Q: What does DFT (r2SCAN) give for Zr₆FeTe₂(213̄0) surface (P6̄2m) (outermost layer Zr, subsurface Zr, Zr, Te and Fe and, on the other side, outermost layer Zr, subsurface Te, 2 Zr and Fe)?
A: The mean E_surf is 1.29 J/m2 and the isotropic part of the mean tensile surface stress is 0.5 N/m.

Task: estimate the DFT (r2SCAN) result for Li₄(O₂)₃(110) surface (Cc) (outermost layer a half layer of Li, subsurface O and, on the other side, outermost layer a half layer of Li, subsurface LiO).
Answer: mean E_surf 0.45 J/m2 and isotropic part of the mean tensile surface stress 0.1 N/m

Task: estimate the DFT (r2SCAN) result for Ti₆In₂N(100) surface (P4/mmm) (outermost layer Ti₂In₂, subsurface Ti₄N and, on the other side, outermost layer Ti₄N, subsurface Ti₂In₂).
Answer: mean E_surf 1.74 J/m2 and isotropic part of the mean tensile surface stress 1.9 N/m

Q: What does DFT (r2SCAN) give for Ca₅Pd₂In(001) surface (I4/mcm) (outermost layer In, subsurface 2 Ca and, on the other side, outermost layer 2 Ca, subsurface CaPd₂)?
A: The mean E_surf is 0.79 J/m2 and the isotropic part of the mean tensile surface stress is -0.1 N/m.

Task: estimate the DFT (r2SCAN) result for the (001) surface of Sc4RuPt3 (P4/mmm) (ending in Sc over Ru and, on the other side, ending in Pt over Sc, Pt, Sc and Pt).
Answer: mean E_surf 1.80 J/m2 and isotropic part of the mean tensile surface stress 1.7 N/m

Q: What does DFT (r2SCAN) give for Zr₆CON(101) surface (P4₂nm) (outermost layer Zr, subsurface O, Zr, Zr and C and, on the other side, outermost layer Zr, subsurface N, Zr, Zr and C)?
A: The mean E_surf is 2.01 J/m2 and the isotropic part of the mean tensile surface stress is 1.7 N/m.

Task: estimate the DFT (r2SCAN) result for the (10-10) surface of PdTe (R3m) (ending in Pd over 2 Te (out of 3 Te) and 2 Pd and, on the other side, ending in Te (out of 3 Te) over 2 Pd).
Answer: mean E_surf 0.51 J/m2 and isotropic part of the mean tensile surface stress 0.9 N/m

Task: estimate the DFT (r2SCAN) result for BaPtGa(111) surface (P2₁3) (outermost layer 3 Ba, subsurface 3 Pt and, on the other side, outermost layer 3 Ga, subsurface Pt).
Answer: mean E_surf 0.80 J/m2 and isotropic part of the mean tensile surface stress 0.4 N/m

Task: estimate the DFT (r2SCAN) result for the (101̄0) face of lanthanum(III) phosphate (LaPO₄) (P6₂22) (outermost layer 2 O, subsurface 2 O and La₂P₂ and, on the other side, outermost layer 2 O, subsurface LaP).
Answer: mean E_surf 0.57 J/m2, filled surface-state level above Ev 0.34 eV, onset of empty surface states below the bulk CB edge 0.40 eV and isotropic part of the mean tensile surface stress 1.1 N/m

Task: estimate the DFT (r2SCAN) result for the (110) surface of MgCu4In (F-43m) (ending in MgCu2In over 2 Cu and, on the other side, ending in 2 Cu over MgCu2In).
Answer: mean E_surf 1.39 J/m2 and isotropic part of the mean tensile surface stress 0.7 N/m

Task: estimate the DFT (r2SCAN) result for YZn₁₂(101) surface (I4/mmm) (outermost layer a half layer of Zn, subsurface Zn and 4 Zn and, on the other side, outermost layer a half layer of Zn, subsurface YZn₄).
Answer: mean E_surf 1.10 J/m2 and isotropic part of the mean tensile surface stress 0.8 N/m

Task: estimate the r²SCAN+rVV10 result for HgInAsSe(0001) surface (R3m) (outermost layer a half layer of Hg, subsurface As and, on the other side, outermost layer a half layer of Hg, subsurface Se).
Answer: mean E_surf 0.79 J/m2 and isotropic part of the mean tensile surface stress 0.7 N/m

Q: What does DFT (r2SCAN) give for La₂Fe₂O₇(331) surface (Fd3̄m) (outermost layer 2 O, subsurface O, LaFe₃, O, 2 O, 2 O and La₃FeO₂ and, on the other side, outermost layer 2 O, subsurface 2 O and La₃FeO₂)?
A: The mean E_surf is 0.62 J/m2 and the isotropic part of the mean tensile surface stress is 1.6 N/m.

Task: estimate the DFT (r2SCAN) result for Cu₂CdSiTeS₃(110) surface (Cm) (outermost layer a half layer of Cd, subsurface Te and, on the other side, outermost layer a half layer of Cd, subsurface S).
Answer: mean E_surf 0.43 J/m2 and isotropic part of the mean tensile surface stress 0.5 N/m

Task: estimate the DFT (r2SCAN) result for C15 CaPd₂(110) surface (outermost layer Pd, subsurface CaPd and, on the other side, outermost layer CaPd, subsurface Pd).
Answer: mean E_surf 1.34 J/m2 and isotropic part of the mean tensile surface stress 0.7 N/m

Task: estimate the DFT (r2SCAN) result for Y₄CS₂(110) surface (Cmmm) (outermost layer S, subsurface 2 Y and, on the other side, outermost layer 2 Y, subsurface CS).
Answer: mean E_surf 1.14 J/m2 and isotropic part of the mean tensile surface stress 0.3 N/m

Task: estimate the DFT (r2SCAN) result for ordered ZnTe₀.₁₂₅Se₀.₈₇₅(110) surface (F4̄3m) (outermost layer Zn₄TeSe₃, subsurface Zn₄Se₄ and, on the other side, outermost layer Zn₄Se₄, subsurface Zn₄TeSe₃).
Answer: mean E_surf 0.38 J/m2 and isotropic part of the mean tensile surface stress 0.4 N/m

Task: estimate the DFT (r2SCAN) result for TmIr₃B₂(0001) surface (P6/mmm) (outermost layer 3 Ir, subsurface TmB₂ and, on the other side, outermost layer TmB₂, subsurface 3 Ir).
Answer: mean E_surf 2.43 J/m2 and isotropic part of the mean tensile surface stress 2.8 N/m

Q: What does DFT (r2SCAN) give for MnFeCo₂(100) surface (P4/mmm) (outermost layer MnFe, subsurface 2 Co and, on the other side, outermost layer 2 Co, subsurface MnFe)?
A: The mean E_surf is 2.53 J/m2 and the isotropic part of the mean tensile surface stress is 1.4 N/m.

Q: What does DFT (r2SCAN) give for Hf₆Co₁₆Si₇(110) surface (Fm3̄m) (outermost layer a half layer of Co, subsurface 2 Hf and, on the other side, outermost layer a half layer of Co, subsurface Hf₂Co₈Si₃)?
A: The mean E_surf is 2.53 J/m2 and the isotropic part of the mean tensile surface stress is 1.6 N/m.

Q: What does DFT (r2SCAN) give for the (100) surface of LaPt4Ge12 (Im-3) (ending in 3 Ge (out of 4 Ge) over 4 Pt and, on the other side, ending in Ge (out of 4 Ge) over LaGe4, 4 Ge and 4 Pt)?
A: The mean E_surf is 1.09 J/m2 and the isotropic part of the mean tensile surface stress is -0.1 N/m.

Q: What does DFT (r2SCAN) give for the (10-14) surface of CaBi2PdO6 (R3) (ending in O over 2 O and, on the other side, ending in O over O, O and 2 Bi)?
A: The mean E_surf is 0.86 J/m2, the onset of empty surface states below the bulk CB edge is 1.03 eV and the isotropic part of the mean tensile surface stress is 0.6 N/m.

Q: What does DFT (r2SCAN) give for Sc₆Ru₇Al₁₆(100) surface (Fm3̄m) (outermost layer 4 Al, subsurface Sc and, on the other side, outermost layer 4 Al, subsurface Sc₄Ru₃)?
A: The mean E_surf is 1.91 J/m2 and the isotropic part of the mean tensile surface stress is 1.2 N/m.

Q: What does DFT (r2SCAN) give for LaNiSb(100) surface (F4̄3m) (outermost layer LaSb, subsurface Ni and, on the other side, outermost layer Ni, subsurface LaSb)?
A: The mean E_surf is 0.89 J/m2, the filled surface-state level above Ev is 0.26 eV, the onset of empty surface states below the bulk CB edge is 0.19 eV and the isotropic part of the mean tensile surface stress is -0.2 N/m.